First-principles data

## RbHf₂Sb₃O₁₂ [R-3c]
DFT-r2SCAN results
E_ST(h⁺): 0.994 eV
hole polaron level above the VBM: 2.65 eV

## ordered Mg₀.₂₅Hg₀.₇₅S [P-43m]
r2SCAN+rVV10 results
remark: no self-trapped carrier was found
E_ST(h⁺): 0.00 eV

## Zn₂TaN₃ [Pmc2₁]
r2SCAN+rVV10 results
E_ST(h⁺): 0.12 eV
hole polaron level above the VBM: 0.40 eV

## Ag2CdZn3Ga2S8 [P1]
DFT-r2SCAN results
remark: no self-trapped carrier was found
E_ST(h⁺): 0.00 eV

## Tl₂Ge₂Se₅ [C2/c]
r2SCAN+rVV10 results
remark: no self-trapped carrier was found
E_ST(h⁺): 0.00 eV

## ZrSi₂O₆ [C2/c]
DFT-r2SCAN results
E_ST(h⁺): 1.165 eV
hole polaron level above the VBM: 2.85 eV

## Cu₃VTe₂Se₂ [Cmm2]
DFT-r2SCAN results
remark: no self-trapped carrier was found
E_ST(h⁺): 0.00 eV

## Bi₂MgTiO₆ [Pc]
r2SCAN+rVV10 results
E_ST(h⁺): 0.27 eV
hole polaron level above the VBM: 0.95 eV